DFT results

Cl replacing Te (ClTe) (site 2 of 2) in ordered CdS<sub>0.25</sub>Te<sub>0.75</sub> (Pmm2, orthorhombic) (substitution level 1/12) was studied in HSE06 hybrid DFT (remark: doubtful: it includes the strain energy of another functional's geometry), where its substitution energy E<sub>sub</sub> equals 0.58 eV.

Within r2SCAN meta-GGA, P replacing N (PN) (4-fold site) in beta-NaN<sub>3</sub> (substitution level 1/39) is found to have a substitution energy E<sub>sub</sub> of 1.06 eV.

Sb substituting for As in Zr5Pb3As (P63/mcm) (1 in 4) was studied in TM (remark: doubtful: it includes the strain energy of another functional's geometry), where its substitution energy E<sub>sub</sub> equals 1.38 eV.

Within HSE06 hybrid DFT, Sn substituting for In in Hf6In2S (Fm-3m) (1 in 8) (remark: doubtful: it includes the strain energy of another functional's geometry) is found to have a substitution energy E<sub>sub</sub> of -0.09 eV.

N replacing O (NO) in ordered Mg<sub>0.75</sub>Zn<sub>0.25</sub>O (P-43m, cubic) (substitution level 1/16) was studied in MACE-MPA-0 (machine-learned potential), where its substitution energy E<sub>sub</sub> equals 5.39 eV.

Ge substituting for Sb in Ti2SbS (R3m) (1 in 16) was studied in r2SCAN meta-GGA, where its substitution energy E<sub>sub</sub> equals 0.02 eV.

Within r2SCAN meta-GGA, Ge substituting for Sb in Ca2Sb2O7 (Fd-3m) (1 in 8) is found to have a substitution energy E<sub>sub</sub> of 0.47 eV.

Au replacing Ag (AuAg) (site 1 of 3) in Ag<sub>5</sub>In<sub>3</sub> (Cmmm, orthorhombic) (substitution level 1/20) was studied in r2SCAN meta-GGA, where its substitution energy E<sub>sub</sub> equals -0.24 eV.

Within vdW-DF-cx, In replacing Hf (InHf) in La<sub>2</sub>Hf<sub>3</sub>O<sub>9</sub> (I23, cubic) (substitution level 1/6) (remark: doubtful: it includes the strain energy of another functional's geometry) is found to have a substitution energy E<sub>sub</sub> of 8.22 eV.

Within MACE-MPA-0+D3(BJ) (machine-learned potential), Ti replacing In (TiIn) in 2H-InAs (substitution level 1/18) is found to have a substitution energy E<sub>sub</sub> of 0.48 eV.

Ge substituting for Al in PdNi4AlP (P4/mmm) (1 in 4) was studied in MACE-MPA-0 (machine-learned potential), where its substitution energy E<sub>sub</sub> equals 0.97 eV.

Within GGA-PBEsol, In replacing Pd (InPd) (site 1 of 5) in NbMnPd<sub>14</sub> (P4/mmm, tetragonal) (substitution level 1/28) is found to have a substitution energy E<sub>sub</sub> of -1.74 eV.

Within r²SCAN+D3(BJ)-ATM, Si replacing C (SiC) in rock-salt TiC (substitution level 1/27) is found to have a substitution energy E<sub>sub</sub> of 3.51 eV.

Within GGA-PBEsol, Zn replacing Fe (ZnFe) in Fe<sub>2</sub>PtNi (I4/mmm, tetragonal) (substitution level 1/16) is found to have a substitution energy E<sub>sub</sub> of -0.24 eV.

Within rev-vdW-DF2, Sb replacing Zr (SbZr) in CdI2-type ZrTe<sub>2</sub> (substitution level 1/9) is found to have a substitution energy E<sub>sub</sub> of 2.92 eV.

La replacing Sr (LaSr) (site 2 of 2) in Sr<sub>3</sub>ScTi<sub>2</sub>O<sub>9</sub> (P-3m1, trigonal) (substitution level 1/6) was studied in HSE06 hybrid DFT, where its substitution energy E<sub>sub</sub> equals -4.20 eV.

Cu substituting for Au in ZrAu2Ga (Fm-3m) (1 in 16) was studied in TM (remark: doubtful: it includes the strain energy of another functional's geometry), where its substitution energy E<sub>sub</sub> equals 0.43 eV.

Within r2SCAN meta-GGA, O substituting for N (site 2 of 4) in Hf2Ti3CN4 (I4mm) (1 in 20) is found to have a substitution energy E<sub>sub</sub> of -1.36 eV.

Sn replacing Bi (SnBi) in CaCuBi (P4/nmm, tetragonal) (substitution level 1/8) was studied in GGA-PBEsol, where its substitution energy E<sub>sub</sub> equals -0.10 eV.

Within r²SCAN+SOC, Hf replacing Nb (HfNb) in NbRhCuIn (F-43m, cubic) (substitution level 1/8) is found to have a substitution energy E<sub>sub</sub> of -0.83 eV.

Within r2SCAN meta-GGA, Ge replacing Al (GeAl) (site 2 of 2) in Al<sub>2</sub>B<sub>4</sub>N<sub>5</sub>As (R3, rhombohedral) (substitution level 1/8) is found to have a substitution energy E<sub>sub</sub> of 5.30 eV.

Within r2SCAN meta-GGA, Ti replacing Nb (TiNb) in cubic Nb<sub>3</sub>Sn (substitution level 1/24) (remark: doubtful: the cells may differ in a second way, such as a distortion that only some of them made, so their differences needn't come from the stated change) is found to have a substitution energy E<sub>sub</sub> of -0.12 eV.

Rb replacing Ba (RbBa) (site 2 of 2) in BaTiO<sub>3</sub> (C222<sub>1</sub>, orthorhombic) (substitution level 1/6) was studied in HSE06 hybrid DFT (remark: doubtful: it includes the strain energy of another functional's geometry), where its substitution energy E<sub>sub</sub> equals 4.85 eV.

Ba replacing Sr (BaSr) in SrCaHgP<sub>2</sub> (Cmc2<sub>1</sub>, orthorhombic) (substitution level 1/6) was studied in GGA-PBEsol, where its substitution energy E<sub>sub</sub> equals -0.01 eV.